Simulation summary

At the PBE level, HfZrNb2O8 in P2/m (+1.6% uniaxial strain along [001], other dimensions held) shows a mean distance to the nearest neighbour of 2.185 Å, a shortest distance from Nb to its first shell of neighbours of 2.171 Å and a longest distance from Nb to its first shell of neighbours of 2.195 Å. According to PBEsol, orthorhombic MoAg in Cmmm, No. 65 (+1.5% shear strain between [010] and [100]) has a mean distance to the nearest neighbour of 2.612 Å, a shortest distance from Mo to its first shell of neighbours of 2.612 Å and a longest distance from Mo to its first shell of neighbours of 3.346 Å. According to rev-vdW-DF2, monoclinic PbWS2Se2 in P2/m, No. 10 (on the lattice of SnWS2Se2) has a mean distance to the nearest neighbour of 2.512 Å and a mean distance from the Pb site to its 6 nearest neighbours of 2.844 Å. At the PBE level, GeSi11 in Cm (+3.6% biaxial strain in the (001) plane, other dimensions held) shows a mean distance to the nearest neighbour of 2.414 Å, a shortest distance from Ge to its first shell of neighbours of 2.461 Å and a longest distance from Ge to its first shell of neighbours of 2.500 Å. At the PBE level, rhombohedral GaAlP2 in R3m, No. 160 (+3% biaxial strain in the (11-20) plane, other dimensions held) shows a mean distance to the nearest neighbour of 2.418 Å, a shortest distance from P to its first shell of neighbours of 2.415 Å and a longest distance from P to its first shell of neighbours of 2.454 Å. At the PBE level, cubic IrO2 in Fm-3m, No. 225 (on the lattice of HfO2) shows a mean distance to the nearest neighbour of 2.196 Å and a mean distance from the Ir site to its 8 nearest neighbours of 2.196 Å. According to PBE, cubic La4Se3S in Pm-3m, No. 221 (on the lattice of Lu4Se3S) has a mean distance to the nearest neighbour of 2.789 Å and a mean distance from the La site to its 6 nearest neighbours of 2.789 Å. According to PBEsol, trigonal HfCrN2 in P3m1, No. 156 (on the lattice of HfWN2) has a mean distance to the nearest neighbour of 2.002 Å and a mean distance from the Cr site to its 4 nearest neighbours of 1.995 Å. According to PBEsol, cubic ScN in F-43m, No. 216 (on the lattice of InN) has a mean distance to the nearest neighbour of 2.159 Å and a mean distance from the Sc site to its 4 nearest neighbours of 2.159 Å. According to PBE, monoclinic Pt3NiGe2Si2 in Pm, No. 6 (+1.6% biaxial strain in the (010) plane, other dimensions held) has a mean distance to the nearest neighbour of 2.427 Å, a shortest distance from Ge to its first shell of neighbours of 2.464 Å and a longest distance from Ge to its first shell of neighbours of 2.914 Å. At the PBEsol level, tetragonal KCdSb in P4/nmm, No. 129 (-3% biaxial strain in the (001) plane, other dimensions held) shows a mean distance to the nearest neighbour of 3.093 Å, a shortest distance from Sb to its first shell of neighbours of 2.917 Å and a longest distance from Sb to its first shell of neighbours of 2.917 Å. At the r2SCAN level, CsKH6SnO6 in R3 (+3% biaxial strain in the (0001) plane, other dimensions held) shows a mean distance to the nearest neighbour of 1.304 Å, a shortest distance from O to its first shell of neighbours of 0.976 Å and a longest distance from O to its first shell of neighbours of 0.978 Å. At the r2SCAN level, orthorhombic SrCaTi2O6 in Imm2, No. 44 (on the lattice of SrCaZr2O6) shows a mean distance to the nearest neighbour of 2.009 Å and a mean distance from the Ti site to its 6 nearest neighbours of 2.056 Å. According to rev-vdW-DF2, orthorhombic Ge2SSe in Pmn21, No. 31 (+3% biaxial strain in the (010) plane, other dimensions held) has a mean distance to the nearest neighbour of 2.506 Å, a shortest distance from Ge to its first shell of neighbours of 2.435 Å and a longest distance from Ge to its first shell of neighbours of 2.615 Å. At the PBEsol level, a free-standing 2D crystal of RuNiF6 (remark: not the ground state) shows a mean distance to the nearest neighbour of 1.939 Å, a height between the outermost atoms of 2.067 Å, a lattice constant a of 5.260 Å and a mean distance from the F site to its 2 nearest neighbours of 1.966 Å. At the r2SCAN level, monoclinic Ca4SnPbO8 in P2/m, No. 10 (-3% biaxial strain in the (100) plane, other dimensions held) shows a mean distance to the nearest neighbour of 2.161 Å, a shortest distance from O to its first shell of neighbours of 2.011 Å and a longest distance from O to its first shell of neighbours of 2.460 Å. At the PBEsol level, tetragonal BaSrTi2O6 in I4mm, No. 107 (+4.5% uniaxial strain along [100], other dimensions held) shows a mean distance to the nearest neighbour of 2.100 Å, a shortest distance from O to its first shell of neighbours of 1.858 Å and a longest distance from O to its first shell of neighbours of 2.108 Å. At the PBE level, InAlPSb in R3m (on the lattice of InGaPSb) shows a mean distance to the nearest neighbour of 2.598 Å and a mean distance from the Al site to its 4 nearest neighbours of 2.588 Å. At the PBEsol level, In2GaAlN4 in Pc (+1.6% biaxial strain in the (001) plane, other dimensions held) shows a mean distance to the nearest neighbour of 1.994 Å, a shortest distance from N to its first shell of neighbours of 1.922 Å and a longest distance from N to its first shell of neighbours of 2.183 Å. At the PBEsol level, monoclinic InCuH2O2 in C2, No. 5 (on the lattice of NaCuH2O2) shows a mean distance to the nearest neighbour of 1.368 Å and a mean distance from the In site to its 4 nearest neighbours of 2.296 Å. According to PBEsol, a free-standing 2D crystal of InTe (on the lattice of InSe) has a mean distance to the nearest neighbour of 2.764 Å, a height between the outermost atoms of 5.848 Å and a mean distance from the Te site to its 3 nearest neighbours of 2.779 Å. At the PBE+D3(BJ) level, monoclinic Sb4S3Te3 in C2/m, No. 12 (+2% biaxial strain in the (001) plane, other dimensions held) shows a mean distance to the nearest neighbour of 2.778 Å, a shortest distance from Sb to its first shell of neighbours of 2.593 Å and a longest distance from Sb to its first shell of neighbours of 3.067 Å. At the PBE level, tetragonal TaRuCo2 in P4/mmm, No. 123 (+5.4% shear strain between [110] and [001]) shows a mean distance to the nearest neighbour of 2.585 Å, a shortest distance from Ru to its first shell of neighbours of 2.585 Å and a longest distance from Ru to its first shell of neighbours of 2.686 Å. At the r2SCAN level, rhombohedral Al2NP in R3m, No. 160 (+1.6% uniaxial strain along [1-100], other dimensions held) shows a mean distance to the nearest neighbour of 2.031 Å, a shortest distance from Al to its first shell of neighbours of 1.899 Å and a longest distance from Al to its first shell of neighbours of 2.107 Å.